Computed values

[PBEsol on HSE06 geometries] diamond cubic Si, gallium–iron complex (Ga_Si–Fe_i), charge 0, spin 3/2, about C3v symmetry, nucleus: Ga with 4 Si at 2.33 to 2.44 Å and 1 Fe at 2.49 Å, part of the defect, 2.49 Å from the atom with the most spin: atomic spin population (Voronoi partitioning) = 0.079 electrons